Crystal & Space group & System & Method & Remark & Substitution energy [eV] \\
\hline
Nb14VSn & P4/mmm & molybdenum atom occupying a niobium lattice site (site 3 of 5), on 1 of 28 sublattice sites & optB88-vdW & doubtful: it includes the strain energy of another functional's geometry & -0.1 \\